the first transition state in the aqueous cleavage of the Si-O bond of Si(C3H7)(OH)2-OSiH3 (a cluster model of a low-k film or a silane's monolayer) by F⁻ (3 further explicit waters, etchant at 1 mol/L, associative path; at this point: Si-F forms) was studied in ωB97M-V/SMD//B3LYP-D4, where its Si-O Wiberg bond order (bond to the leaving group) equals 0.65, its intrinsic atomic orbital charge on the central Si equals 1.79 e, its intrinsic atomic orbital charge on the leaving O equals -1.02 e and its Si-F Wiberg bond order (forming bond) equals 0.20.
Within scalar-relativistic PBE0, the Ba–Tl pair (neutral atoms, isolated) (lowest-energy state found, with respect to the isolated atoms) (remark: not checked against measurements; lacks spin-orbit coupling, which matters here) is found to have an interaction energy (2 Å apart) of 9.084 eV, an interaction energy (2.2 Å apart) of 4.395 eV, an interaction energy (2.4 Å apart) of 1.760 eV, an interaction energy (2.6 Å apart) of 0.346 eV and an interaction energy (2.8 Å apart) of -0.360 eV.
Within DFT-r2SCAN, germanium replacing arsenic (Ge_{As}) in aluminum arsenide (q = -1) is found to have a distance from Ge to Al (the 4 nearest Al) of 2.41 Å and a stretching force constant between Ge and Al (the 4 nearest Al) of 7.4 eV/Å².
Within r2SCAN+rVV10//rev-vdW-DF2, SiH3 adsorbed on the silicon-terminated (112) face of tetragonal MoSi2 already covered with 12.1 oxygen atoms per square nanometer (simulation cell of 1.24 nm² in the surface plane) (remark: the same calculation in rev-vdW-DF2 missed its lab check on clean surfaces; the surface itself rearranges; the layer has a lower arrangement that the search missed; may include a further rebuilding of the surface) is found to have a formation energy (against SiH4(g) and H2(g)) of -0.38 eV and a change in adsorption energy from the clean surface (positive if weaker) of 0.48 eV.
SiF3–CH3 + H3O⁺(aq) (Si–C acid hydrolysis, low-k OSG cluster model) (4 additional explicit H₂O, etchant at 1 mol L⁻¹, associative reaction path) was studied in DLPNO-CCSD(T)/CBS//B3LYP-D4 plus ωB97M-V/SMD solvation (remark: this method missed its lab check; the change with temperature is unreliable; probably too high, as the hydronium must stay beside the bond), where its log10 of the Eyring rate per bond in s⁻¹ (80 °C, 1 mol/L of etchant) equals -15.9 and its log10 of the Eyring rate per bond in s⁻¹ (160 °C, 1 mol/L of etchant) equals -12.5.
SiCl2SiCl3 adsorbed on Si-terminated CoSi2(111) precovered with 2.0 Co(Cp) per nm² (1.49 nm² cell) was studied in RPBE//rev-vdW-DF2 (remark: the same calculation in rev-vdW-DF2 missed its lab check on clean surfaces), where its formation energy (against HCl(g), SiH4(g) and H2(g)) equals -2.93 eV.
Within HSE06 (partly with r2SCAN force constants) + T-matrix and Boltzmann transport, arsenic replacing gallium (As_{Ga}) in β-gallium oxide (octahedral Ga site, +2 charge state, free-carrier scattering neglected, defect concentration 1×10²⁰ cm⁻³, directionally averaged) (remark: the same calculation in r2SCAN missed its lab check on dopants that give free carriers) is found to have a lattice thermal conductivity at 300 K (with only the defect's mass change) of 16.2 W/(m K).
CH3C(C)CCH2(a) → CH3CC(a) + CH2C(a) on the (110) face of CsCl-prototype RuSi terminated by both Ru and Si was studied in harmonic transition-state theory on RPBE//rev-vdW-DF2, where its log10 of the forward rate constant in s⁻¹ (200 °C) equals 2.2, its log10 of the forward rate constant in s⁻¹ (300 °C) equals 4.3, its log10 of the forward rate constant in s⁻¹ (400 °C) equals 5.8 and its log10 of the backward rate constant in s⁻¹ (300 °C, per site at unit coverages) equals 6.5.
A Ga atom (bonded to 4 O; 3.93 Å from the defect) at interstitial H (charge -1; as H on metal; nearest metals Zn at 1.7 Å, Zn at 2.1 Å, Ga at 2.5 Å, In at 3.2 Å and Zn at 3.4 Å) in amorphous multicomponent oxide with In, Ga and Zn cations in a mole ratio of 1:3:2 was studied in LAK on r2SCAN geometries (remark: such values missed their lab check; a learned potential made the glass; usually not the lowest form at this charge), where its quadrupole coupling C_Q of ⁷¹Ga equals -21.3 MHz.
Within a collision-limit estimate on r2SCAN-D4//PBE0-D3(BJ), the gas-phase reaction AlBr3(OH2) → AlBr3 + H2O (remark: not checked against measurements) is found to have a log10 of an upper bound on the high-pressure rate constant in s⁻¹ (200 °C) of 4.9, a log10 of an upper bound on the high-pressure rate constant in s⁻¹ (300 °C) of 6.9 and a log10 of an upper bound on the high-pressure rate constant in s⁻¹ (400 °C) of 8.3.
Within RPBE on r2SCAN geometries, a recoil event initiated on the carbon sublattice of cubic carbon (Fd-3m) (PKA coordinated by 4 C, 184-atom supercell, 0 K, recoil direction [-1 -0.48 0.9], 16° from the direction to a bonded neighbor, impact parameter 0.4 Å with the C atom 1.5 Å ahead, single trajectory, PKA energy 56.3 eV) (remark: not checked against measurements; run without spin, though a magnetic state lies lower) is found to have an energy stored in the relaxed damage of 16.12 eV.
Within DFT-HSE06, lead replacing aluminum (Pb_{Al}) in alpha-alumina (R-3c) (remark: spin-orbit coupling matters here, and is left out; a charge may not be stable; the host's gap may be too narrow; this method missed its lab check) is found to have a transition level above valence band (+1/0) of 4.13 eV, a transition level below conduction band (+1/0) of 3.98 eV, a transition level above valence band (0/-1) of 4.29 eV and a transition level below conduction band (0/-1) of 3.82 eV.
magnesium on the gallium site with added hydrogen near the interface of a-Al2O3 on a-InGaZnO4 (2.3 Å into the a-InGaZnO4 from interface 1) was studied in DFT-HSE06 (remark: one site in one model), where its net spin moment (charge state 0) equals 0.00 μB.
(Ca, Ta)-codoped w-AlN with Ca on 25% and Ta on 12.5% of cation sites (fully relaxed Al30Ca12Ta6N48 supercell, one special quasi-random structure) was studied in r2SCAN+rVV10, where its density equals 4.284 g/cm³, its effective polar phonon frequency (perpendicular to c) equals 511 cm-1 and its effective polar phonon frequency (along c) equals 438 cm-1.
Magnesium replacing hafnium (Mg_{Hf}) in baddeleyite-type hafnium oxide was studied in DFT-r2SCAN, where its distance from the Mg atom to its nearest neighbour, O (charge -1) equals 2.01 Å and its displacement of the Mg atom from the lattice site (charge -1) equals 0.18 Å.
Within CCSD(T)//ωB97X-D3(BJ), the gas-phase dissociative electron attachment e⁻ + BH2(SiMe3) → BH2 + SiMe3⁻ (remark: not checked against measurements) is found to have a thermochemical threshold energy at 0 K of 2.80 eV.
the gas-phase EI fragmentation HfCl(NH2) + e⁻ → [Hf(NH2)]⁺ + Cl + 2e⁻ was studied in CCSD(T)//ωB97X-D3(BJ) (remark: not checked against measurements; the spin-orbit correction may lower a closed shell slightly too much), where its thermochemical threshold energy at 0 K equals 11.55 eV.
An O atom (of a hydroxyl; neighbours In at 2.26 Å (which has 5 O), In at 2.27 Å (6 O), In at 2.31 Å (4 O); H at 0.997 Å; 1.0 Å from the defect) at an O vacancy holding two H (charge +2; as one H on metal and a hydroxyl; the missing O was bonded to 3 In; nearest metals In at 2.0 Å, In at 2.2 Å, In at 2.2 Å, Ga at 3.0 Å and Zn at 3.1 Å) in amorphous multicomponent oxide with In, Ga and Zn cations in a mole ratio of 4:2:3 was studied in LAK ΔSCF on r2SCAN geometries (remark: a learned potential made the glass; without the cell's charged background, about 0.2 eV higher per unit of positive charge), where its core-level O 1s binding-energy shift (relative to its element's mean in the defect-free film) equals 1.52 eV.
Within PBE0-D3(BJ)/SMD//B3LYP-D4, the cleavage of the Si–Ge bond by aqueous F⁻ in the Si(GeH3)2(OH)-GeH3 cluster model of SiGe (3 additional explicit H₂O, etchant at 1 mol L⁻¹, associative reaction path) (remark: this method missed its lab check; the change with temperature is unreliable; ωB97M-V's barriers for Ge and SiGe are far above those from measured etch rates) is found to have a log10 of the Eyring rate per bond in s⁻¹ (80 °C, 1 mol/L of etchant) of 3.2.
An In atom (bonded to 5 O; 3.73 Å from the defect) at interstitial H (charge +1; as a hydroxyl; nearest metals In at 2.5 Å, In at 2.6 Å, In at 2.9 Å, In at 3.2 Å and Zn at 3.2 Å) in non-crystalline In-Zn oxide of metal composition In:Zn = 1:1 was studied in DFT-r2SCAN (remark: such values missed their lab check, which had only other elements; a learned potential made the glass; includes a lasting rearrangement of the glass), where its quadrupole coupling C_Q of ¹¹⁵In equals 174 MHz and its field-gradient asymmetry η equals 0.76.
The etch step (*NH)(*O)SiF2 + H2O(g) → (*NH)SiF2(OH) + *OH (H2O breaking the Si-O back bond; once the site has reacted with 1 HF) on a-Si2N2O (1.7 NH2 nm⁻², 3.4 OH nm⁻², 3.4 NH nm⁻²) (at the Si that starts bonded to F at 1.58, F at 1.60, O at 1.62 and N at 1.68 Å, whose 1.62 Å bond breaks, 1.18 nm² cell) was studied in r2SCAN+rVV10 (remark: its edge-sharing tetrahedra may be unusually reactive; one patch of a glass that a learned potential made; one site of one small amorphous model; the surface is metastable, as it has a lower form), where its computed gap of the thin slab with its surface states (with the products adsorbed) equals 4.43 eV.
An O atom (neighbours In at 2.15 Å (which has 6 O), In at 2.18 Å (5 O), In at 2.24 Å (4 O), In at 2.42 Å (5 O); 2.91 Å from the defect) at an O vacancy holding one H (charge +1; as H on metal; the missing O was bonded to 3 In; nearest metals In at 1.9 Å, In at 2.0 Å, In at 2.9 Å, In at 3.6 Å and In at 3.7 Å) in In2O3 with an amorphous structure was studied in LAK on r2SCAN geometries (remark: such values missed their lab check; a learned potential made the glass; the sign means little, as η is near 1), where its quadrupole coupling C_Q of ¹⁷O equals -1.52 MHz and its field-gradient asymmetry η equals 0.97.
a missing Si atom near the interface of SiO2 on the polar faces of 4H-SiC (Si-terminated (0001) 4H-SiC/SiO2 interface 1, site 5.8 Å from it on the 4H-SiC side, bonded to 4 C) was studied in DFT-HSE06 (remark: one site in one model; one charge is only metastable; this method missed its lab check), where its transition level above valence band of 4H-SiC (-2/-3) equals 3.14 eV, its transition level below conduction band of 4H-SiC (-2/-3) equals 0.00 eV, its transition level above valence band of amorphous SiO2 (-2/-3) equals 5.23 eV and its transition level below conduction band of amorphous SiO2 (-2/-3) equals 2.25 eV.
the CCH2CHC adsorbate on Ir(211) was studied in RPBE//rev-vdW-DF2 (remark: the same calculation in rev-vdW-DF2 missed its lab check), where its formation energy (against CH4(g) and H2(g)) equals 4.63 eV.